First-principles data

orthorhombic BaGe2 in Cmmm | r²SCAN | density of states within about 0.4 eV of the Fermi energy 0.463 states/eV per atom
hexagonal CoCN2 in P63/mmc, neutral antisite nitrogen on the carbon sublattice, 32-atom cell | r2SCAN+rVV10 | density of states within about 0.4 eV of the Fermi energy 0.318 states/eV per atom